Calculated properties

Crystal  System  Method  Remark  Result
polar o-phase (Pca21) HfO2 (001) film with 6 layers of metal ions and vacuum on both sides  polar axis c, 1×2 cell, with 2 × (OH⁻ added on the positive face and H⁺ added on the negative face), doped with 1 N for O and 1 F for O per 52 Å² cell, dopants in the outermost cation layer at the polarization's negative face  LDA on r2SCAN+rVV10 geometries  not checked against measurements  solution energy (taking up HF and NH3 and giving off H2O) 0.120 eV per N
polar o-phase (Pca21) Hf0.5Zr0.5O2 (100) film with 6 layers of metal ions and vacuum on both sides  polar axis c, Hf and Zr in alternate planes, 1×2 cell, bare, doped with 2 N for O and 1 O vacancy per 51 Å² cell, dopants in the second cation layer at the face with the lower vacuum level before doping  LDA on r2SCAN+rVV10 geometries  not checked against measurements  dopant solution energy referenced to NH3 (taken up) and H2O (released) 2.908 eV per N; ΔE_vac(doped) − ΔE_vac(undoped), both taken as the originally higher-E_vac face minus the originally lower one -0.17 eV